DFT results

Q: What does vdW-DF-cx give for orthorhombic Ba2CuAgGe6 (space group Amm2) (remark: doubtful: it includes the strain energy of another functional's geometry)?
A: The BaCuGe3–BaAgGe3 mixing energy (I4mm endmembers as reference) is -1.616 meV per atom.